HSE run on SrLa2Te4 (I-42d) finished: calculated band gap = 1.92 eV
HSE run on Bi2Ge2Se5 (P-3m1) finished: calculated smallest direct gap = 0.79 eV
r²SCAN run on SrCaAg (P21/c) finished: modulus of rigidity = 10 GPa, modulus of elasticity = 26 GPa
r²SCAN run on Mg3MnS4 (P-43m) finished: K_0 = 60 GPa
anisotropic Eliashberg theory in PBEsol run on α2-Ti3Al finished: superconducting critical temperature T_c (anisotropic Migdal–Eliashberg) = 0.0 K
r2SCAN, for the best-conducting or the mean polarisation run on Sr4Rh3C5 (C2/m) (remark: above a zero of ε1 at 1.65 eV that is too damped to count) finished: lowest plasmon energy for the most conductive or the average polarisation = 11.25 eV
Boltzmann equation in r2SCAN, with Bi's mass set to 27 run on mullite-type Bi2Al4O9, temperature: 300, mass of: Bi, mass: 27.0 finished: off-diagonal share of the phonon thermal conductivity at room temperature from r2SCAN Boltzmann transport with one atomic species assigned a different mass = 6.14 %, 4-phonon to total scattering rate ratio τ_4ph⁻¹/τ_tot⁻¹ for heat-carrying modes with one element's mass rescaled (phonon BTE, r2SCAN, 300 K) = 5.4 %, phonon MFP at 50% κ_L accumulation at room temperature from the r2SCAN BTE with the atomic mass of one element modified = 66.6 nm, BTE-calculated LTC along the a axis at room temperature using r2SCAN with one element assigned a different mass = 9.34 W m⁻¹ K⁻¹, b-axis lattice thermal conductivity at room temperature (BTE, r2SCAN) with the atomic mass of one element changed = 11.64 W m⁻¹ K⁻¹, κ_L along c at room temperature (r2SCAN BTE, mass of one atomic species changed) = 13.19 W m⁻¹ K⁻¹
rev-vdW-DF2 run on Sm-type Y (R-3m) finished: formation energy = 0.00 eV atom⁻¹
r²SCAN run on NaNbN2 (R-3m) finished: formation energy = -0.97 eV atom⁻¹
r²SCAN run on Sr2Rh4PtB4 (Fmmm) finished: net magnetic moment μ = 0.00 Bohr magnetons per atom
r2SCAN+rVV10 run on (1 0 0) MgHfN2 surface (I41/amd) finished: valence band maximum below the vacuum level = 4.18 eV
r²SCAN run on BaLaGaO4 (P212121), (100) surface finished: surface energy γ = 1.09 J m⁻²
r²SCAN run on monoclinic Cu2SiS3 (Cc) finished: calculated Kane energy at the minimum direct band gap = 1.17 eV
GGA-PBEsol run on Ba3Pt7B2 (R-3m) finished: phonon-limited resistivity along the most conductive direction at room temperature, including spin-orbit coupling = 18.70 μΩ-cm, resistivity anisotropy ρ_max/ρ_min with SOC = 2.57, ρ_ph(77 K) from Ziman's formula (SOC included) = 5.72 μΩ-cm, relative temperature coefficient of the electron-phonon resistivity, d(ln ρ)/dT, at room temperature with spin-orbit coupling (SOC) = 0.373 % per K, τ_Drude (300 K, SOC) = 21.5 fs, PBEsol+SOC intraband plasma frequency = 2.69 eV
r²SCAN run on (1 0 0) Mg3Se2S surface (Cmc21) finished: valence band maximum below the vacuum level = 6.67 eV
phonons at Γ and the response to a field (r2SCAN+rVV10) run on KBaPSe4 (Pnma) finished: static dielectric constant ε_s (AMSET input) = 9.4, polar phonon effective energy ħω_eff = 15 meV